First-principles data

At the DFT-HSE06 level, B2 IrAl ([001] axis strained uniaxially by +1.5%) (remark: doubtful) shows a mean magnitude of the group velocity on the Fermi surface of 9.079 10⁵ m/s.
At the DFT-r2SCAN level, CdSe (No. 225) (shear strain of +1.8% between the [110] and [001] directions) shows a mean magnitude of the group velocity on the Fermi surface of 3.119 10⁵ m/s, a strain energy Es of 0.727 meV/atom and a shear stress of 0.550 GPa.
At the DFT-PBEsol level, CeNi2In (No. 225) shows a mean magnitude of the group velocity on the Fermi surface of 2.741 10⁵ m/s.
At the DFT-r2SCAN level, Nb3Al (No. 123) (shear strain of +1.5% between the [110] and [001] directions) (remark: doubtful) shows a mean magnitude of the group velocity on the Fermi surface of 3.490 10⁵ m/s.